DFT results

formula	symmetry	case	theory	plasma frequency of the Drude term [eV]	lab value
Ti3Si	P4_2/n, no. 86	wavelength: 633, thickness: 10	PBEsol, from the optical spectrum	1.48	-
CdPdLa	P-62m, no. 189	-	r²SCAN, from the optical spectrum	3.35	-
ZnSc2N	P6_3/mmc, no. 194	wavelength: 633, thickness: 10	PBEsol, from the optical spectrum	3.40	-
Ga6IrBa	P4/mmm, no. 123	-	r²SCAN, from the optical spectrum	4.85	-
nickel carbide (Ni3C)	R-3c, no. 167	wavelength: 633, thickness: 10	PBEsol, from the optical spectrum	3.70	-
antiperovskite InHo3N	-	-	r²SCAN, from the optical spectrum	3.34	-
ordered UGa1.5Al0.5	P6_3/mmc, no. 194	-	r²SCAN, from the optical spectrum	2.36	-
CaF2-type cobalt disilicide	-	wavelength: 633, thickness: 10	PBEsol, from the optical spectrum	6.46	plasma energy = 5.8 eV (optical)
Al3PtMg3Ge2	P-62m, no. 189	-	r²SCAN, from the optical spectrum	4.34	-
Ti2Si3	Fmmm	-	r²SCAN, from the optical spectrum	2.46	-
GaNb4S8	F-43m	-	r²SCAN, from the optical spectrum	1.39	-
SnSbSe3	R3m, no. 160	wavelength: 633, thickness: 10	r²SCAN+rVV10, from the optical spectrum	3.07	-
Ti2CN	R-3m, no. 166	-	r²SCAN, from the optical spectrum	6.32	-
MoTa3	Immm, no. 71	-	r²SCAN, from the optical spectrum	6.60	-
full-Heusler SnNi2Sc	-	-	r²SCAN+rVV10, from the optical spectrum	4.02	-
ordered Hf0.2Ti0.8Te2	P-3m1, no. 164	-	r²SCAN+rVV10, from the optical spectrum	2.52	-